First-principles data

Calculations on a neutral S vacancy (4-fold site) in a sheet of NiGa2S4 (28-atom cell) with PBEsol (remark: doubtful) yield a work function of 5.06 eV. Calculations on an isolated sheet of Ni2STe [No. 160] (4-layer slab) with LDA (remark: doubtful) yield a work function of 5.34 eV. With PBEsol, we obtain for TiSe(100) surface [No. 62] (slab thickness = 16.0 Å) (remark: doubtful: the cells may differ in a second way, such as a distortion that only some of them made, so their differences needn't come from the stated change) a work function of 4.78 eV. Calculations on Ni3Sn2Bi2(001) surface [No. 12] (slab thickness = 10.5 Å) with r2SCAN yield a work function of 4.23 eV. Calculations on WC-type NbN(11-20) surface (slab thickness = 8.8 Å) with PBEsol yield a work function of 3.77 eV. Measurements on NbN (phase not stated) find a work function of 3.92 eV. Calculations on FeCoB(110) surface [No. 69] (slab thickness = 3.5 Å) with PBEsol yield a work function of 4.48 eV. Calculations on TiMoN(110) surface [No. 109] (slab thickness = 5.9 Å) with PBE yield a work function of 3.07 eV. With PBEsol, we obtain for TaAg3(111) surface [No. 221] (slab thickness = 9.6 Å) a work function of 4.50 eV. Calculations on BaAu2PbO4(010) surface [No. 12] (slab thickness = 9.5 Å) with revPBE (remark: doubtful) yield a work function of 4.22 eV. Calculations on δ-Al3Ni2(0001) surface (slab thickness = 14.7 Å) with r2SCAN yield a work function of 4.43 eV. Calculations on a sheet of TaMoSe4 [Cm] (3 layers) with r2SCAN+rVV10 yield a work function of 5.68 eV. Calculations on the (010) surface of PdNiGe [Amm2] (22.2 Å film) with r2SCAN yield a work function of 4.67 eV. Calculations on a (111) thin film of Pd (~13 Å thick, outermost Pd replaced by Au) with PBE yield a work function of 5.19 eV. Calculations on an isolated sheet of SnSeTe with PW91 (remark: doubtful) yield a work function of 4.99 eV. Calculations on Te substituting for Br in a sheet of Ca2CuO2Br2 (1 in 8) with r2SCAN+SOC (remark: doubtful) yield a work function of 5.68 eV. With LDA, we obtain for NiAs-type SnCu(10-10) surface [No. 194] (slab thickness = 14.6 Å) a work function of 4.36 eV. With PBEsol, we obtain for Al2Ti(111) surface [No. 225] (slab thickness = 14.2 Å) (remark: doubtful: the cells may differ in a second way, such as a distortion that only some of them made, so their differences needn't come from the stated change) a work function of 3.36 eV. Calculations on gamma-TiCu(001) surface (slab thickness = 11.7 Å) with PBEsol yield a work function of 4.26 eV. With PBEsol, we obtain for InGaN2(11-20) surface [No. 166] (slab thickness = 4.7 Å) (remark: doubtful) a work function of 4.66 eV. Calculations on TiS(11-20) surface [No. 187] (slab thickness = 8.2 Å) with PBE yield a work function of 3.69 eV. Calculations on a (010) thin film of TiSnO4 (approximately 10 Å in thickness, {110}-oriented in the parent tetragonal frame, sulfur in place of the outermost oxygen) with PBE yield a work function of 5.72 eV. With PBEsol, we obtain for the (010) surface of NaHfGa8 [C2/m] (6.7 Å film) a work function of 4.03 eV. Calculations on BaSrSi4(100) surface [No. 119] (slab thickness = 4.5 Å) with vdW-DF-cx (remark: doubtful) yield a work function of 1.93 eV. Calculations on hcp Cu(0001) surface (slab thickness = 6.2 Å) with PBEsol yield a work function of 4.85 eV. Experiment gives Cu (phase not stated) a work function of 4.48 eV (mean of literature values, surface cleanliness less certain).